First-principles data

Task: estimate the HSE06@PBE result for the (111) surface of Tl2SnCl6 in Fm-3m (11.9 Å film).
Answer: CBM depth below vacuum 4.4 eV

Task: estimate the PBEsol result for the (11-20) surface plane of ordered Cd0.5Zn0.5Se in R3m, #160 (film 4.1 angstroms in thickness).
Answer: CBM depth below vacuum 3.7 eV

Q: What does LDA give for a (0001)-cut slab of Si3N4 (roughly 7 Å in thickness, outermost N sites occupied by Sb)?
A: The CBM depth below vacuum is 4.0 eV.

Task: estimate the PBE result for the (11-20) surface of Ga3NAs2 in P3m1 (7.4 Å film).
Answer: CBM depth below vacuum 4.0 eV